Crystal & Space group & System & observed & Functional & Remark & Result \\
\hline
Ga$_7$P$_4$As$_3$ & Cm, #8 & - & - & PET-OMAD-S (machine-learned potential) & - & lowest optical-branch frequency at the BZ center (negative for an imaginary mode) 61.90 cm^-1 \\
CuAu-ordered GaInSb$_2$ & - & - & - & DFT (PBE) & without LO-TO splitting & top zone-centre optical mode 188 cm^-1 \\
orthorhombic magnesium metasilicate perovskite & - & +1.5% uniaxial strain along [100], other dimensions held & - & rigid-ion Morse (force field) & - & strain-induced change in total energy 2.705 meV/atom; longitudinal stress in uniaxial tension (+) or compression (−) 6.531 GPa \\
Ba$_2$LaAsO$_6$ & C2/m, #12 & on the lattice of Ba2LaSbO6 & - & WC & doubtful & CBM effective mass 0.50 mₑ \\
LiCaGaAs2 & P3m1 & -2.4% biaxial strain in the (0001) plane & - & PBE+D3 & - & average volume per atom 20.3 A^3/atom \\
FePdB$_2$ & Imma, #74 & - & - & PET-OMat-S (machine-learned potential) & - & average volume per atom 9.2 A^3/atom \\
Sn$_2$InTaO$_6$ & P4/mmm, #123 & - & - & DFT (PBE) & - & D$_{calc}$ 7.443 g/cm3; average distance from each atom to its closest neighbor 2.164 Å; unit-cell parameter a 4.106 Å; c-axis lattice parameter 8.328 Å; average Sn-site bond length (12 nearest neighbors) 2.929 Å \\
double perovskite Ba$_2$ScNbO$_6$ & - & +1.6% biaxial strain in the (001) plane & - & DFT (PBEsol) & - & theoretical lowest direct bandgap 2.652 eV \\
FeCoNi$_2$ & R$\bar{3}$m, #166 & -0.5% biaxial strain in the (0001) plane & - & DFT (PBEsol) & - & density of states N(E) averaged over approximately E$_F$ ± 0.2 eV 1.005 states/eV per atom; ⟨v$_F$⟩ 3.181 10⁵ m/s; DOS spin polarization near E$_F$ -63.68 %; largest single-site spin moment (m$_{max}$) 2.424 Bohr magnetons; strain-induced change in total energy 1.024 meV/atom; average in-plane stress (tensile positive) -2.466 GPa \\
SnSi$_7$Ge$_8$ & P$\bar{4}$m2, #115 & at 2 GPa & - & GFN1-xTB (tight binding) & - & average volume per atom 23.1 A^3/atom \\
TiMo$_2$PtS$_8$ & P3m1, #156 & - & - & DFT (LDA) & doubtful & density of states N(E) averaged over approximately E$_F$ ± 0.4 eV 0.326 states/eV per atom \\
cubic perovskite KZnF3 & Pm-3m & - & a = 4.06 Å (perovskite, cubic perovskite cell), density 4.02 g/cm³ (perovskite) & DFT (PBE) & - & unit-cell parameter a 4.128 Å; D$_{calc}$ 3.813 g/cm3; average distance from each atom to its closest neighbor 2.235 Å; min. F–1NN distance 2.064 Å; maximum distance from F to its first-shell neighbors 2.064 Å \\
Pt$_3$CuAl$_4$ & R3, #146 & - & - & EAM (force field) & - & lowest optical-branch frequency at the BZ center (negative for an imaginary mode) 50.07 cm^-1 \\
Rb$_2$AuCuO$_4$ & Amm2, #38 & - & - & DFT (PBEsol) & - & theoretical lowest direct bandgap 1.046 eV \\
AuGaI$_4$ & C2/m, #12 & at 3 GPa & - & vdW-DF-cx & - & theoretical VBM–CBM gap 0.17 eV \\
molybdenum(IV) sulfide & - & atomically thin sheet, +0.8% biaxial strain in its plane & - & DFT (r2SCAN) & - & theoretical VBM–CBM gap 1.48 eV \\